First-principles data

WC run on hexagonal Zr2ZnN in P6_3/mmc finished: near-Fermi-level density of states (DOS, window half-width ≈ 0.2 eV) = 0.474 states/eV per atom
r²SCAN run on orthorhombic Ti2ZnGe3 in Amm2, (100) plane strained biaxially by +2%, remaining dimensions unchanged finished: near-Fermi-level density of states (DOS, window half-width ≈ 0.2 eV) = 0.485 states/eV per atom, energy difference ΔE with respect to the unstrained lattice = 9.743 meV atom⁻¹, mean biaxial stress (tension positive) = 4.704 GPa
PBEsol run on trigonal Pt3Cd2Cu in P-3m1 finished: bulk modulus K = 184 GPa
MACE-MPA-0 (machine-learned potential) run on monoclinic BaCa4Te5 in C2/m finished: bulk modulus K = 34 GPa
GW (G0W0@HSE06) run on trigonal CsAgSnCl6 in P312, strained +2.25% in shear between [11-20] and [1-100] finished: theoretical direct band gap = 4.909 eV
r²SCAN run on trigonal Ca2CoO3 in P-3m1 (remark: doubtful: the run may have ended in a false, metastable or unconverged electronic or spin state) finished: near-Fermi-level density of states (DOS, window half-width ≈ 0.2 eV) = 0.852 states/eV per atom, spin polarization near the Fermi level = -100 %
DD-RSH-CAM run on rhombohedral CsHF2 in R-3m finished: theoretical direct band gap = 12.98 eV
HISS+SOC run on rhombohedral Pb5Se4Te in R-3m, (0001) plane strained biaxially by -1% finished: average volume per atom = 30 A^3/atom